Computed values

Ti6P2O (space group C2/m) / mBEEF / theoretical band gap E_g 0.00 eV
MgBi2F12 (space group P-1, No. 2), sheet, 1 layer / DFT (LDA) / theoretical band gap E_g 2.68 eV
pyrite-type SiN2(001) slab, 8.9 Å film / HSEsol / theoretical band gap E_g 4.77 eV
Cs6K4CuAgSb4 (space group P2/m, No. 10) / DFT-HSE06 / theoretical band gap E_g 1.58 eV
Cs2Cu2Cd2SeS3 (space group Cm, No. 8) / DFT (LDA) / theoretical band gap E_g 1.84 eV
Cs2NiBi2 (space group Cmcm, No. 63) / mBEEF / theoretical band gap E_g 0.36 eV
La4B2O3N2 (space group Cm, No. 8) / PBEsol+D3(BJ) / theoretical band gap E_g 0.00 eV
Sc4PdZnGa2, (11-20) film, about 9 Å thick ({110} on the underlying cubic axes), with Sn for the outermost Ga / DFT-HSE06 / theoretical band gap E_g 0.00 eV
Ba2RhNi2(11-20) slab (space group R-3m, No. 166), 4.2 Å film / DFT-HSE06 / theoretical band gap E_g 0.00 eV
MoReS3Te (space group Pm), sheet, 2 layers / HSE06+D3(BJ) / theoretical band gap E_g 0.00 eV
PtRh4 (space group I4/m) / DFT-PBEsol / theoretical band gap E_g 0.00 eV
ZrPt2Si2 (space group P4/nmm), (100) surface, 7.8 Å film / DFT-HSE06 / theoretical band gap E_g 0.00 eV
β-SrHN(001) slab, 11.1 Å film / DFT-HSE06 / theoretical band gap E_g 1.89 eV
La2ZnVO6 (space group R-3) / r²SCAN+D3(BJ) / theoretical band gap E_g 0.64 eV
Sr2FeNbO6 (space group P21/c), (010) surface, 5.6 Å film / DFT-PBEsol (remark: not the ground state) / theoretical band gap E_g 0.34 eV [measured: bulk Sr2FeNbO6 (cubic double perovskite, Fm-3m): band gap 2.06 eV]
MgSc3Ir2(110) slab (space group P4/mmm, No. 123), 8.8 Å film / HSEsol+SOC / theoretical band gap E_g 0.00 eV
Mn2PtNi6 (space group C2/m) / DFT-PBEsol / theoretical band gap E_g 0.00 eV
Cs2ScCoBr6(10-10) slab (space group P-3m1, No. 164), 13.1 Å film / DFT-HSE06 / theoretical band gap E_g 2.12 eV
SrTe3 (space group P-421m), (100) surface, 3.9 Å film / DFT-HSE06 / theoretical band gap E_g 1.32 eV
Y2Pd6Sb3 (space group P-62m), (10-10) surface, 13.1 Å film / DFT-PBEsol / theoretical band gap E_g 0.00 eV
CdHg2Se2Te(100) slab (space group Cmc2_1, No. 36), 19.8 Å film / HISS / theoretical band gap E_g 1.33 eV
SrPtZn (space group P6_3/mmc, No. 194) / AM05 / theoretical band gap E_g 0.00 eV
SnN2 (space group Pa-3), (001) surface, 10.2 Å film / DFT-HSE06 / theoretical band gap E_g 1.16 eV
Ba4N2FBr (space group C2/m, No. 12) / DFT-HSE06 / theoretical band gap E_g 1.97 eV
Mg4CuGa (space group C2/c) / DFT-HSE06 / theoretical band gap E_g 0.00 eV
VTaCSe2 (space group P3m1), sheet, 2 layers / r²SCAN+rVV10 / theoretical band gap E_g 0.00 eV
chalcopyrite BeGeAs2 / DFT-HSE06 / theoretical band gap E_g 1.32 eV
RbCaCO3F(11-20) slab (space group P-6m2, No. 187), 12.8 Å film / DFT-r2SCAN / theoretical band gap E_g 4.63 eV
Ag2CdGeS4 (space group Pmn2_1, No. 31) / LC-ωPBE / theoretical band gap E_g 6.81 eV [measured: Ag2CdGeS4 (orthorhombic, Pna2_1, Pna21): band gap 2.32 eV]
Ta4IrCo (space group P4/mcc, No. 124) / HISS / theoretical band gap E_g 0.00 eV
SrScSb(100) slab (space group P4/nmm, No. 129), 9.0 Å film / r²SCAN+SOC / theoretical band gap E_g 0.00 eV
MnCo2Se6 (space group C2/m, No. 12), sheet, 1 layer / DFT-HSE06 / theoretical band gap E_g 0.00 eV